According to rev-vdW-DF2, CH3CNHCH3 adsorbed on Co/Si-terminated CoSi2(110) has a shortest C-Si distance (adsorbate C, surface Si) of 1.91 angstrom, a shortest C-Co distance (adsorbate C, surface Co) of 2.02 angstrom, a shortest N-Co distance (adsorbate N, surface Co) of 2.02 angstrom, a carbon–carbon bond length in the adsorbate of 1.50 angstrom and a longest carbon-nitrogen bond length in the adsorbate of 1.47 angstrom.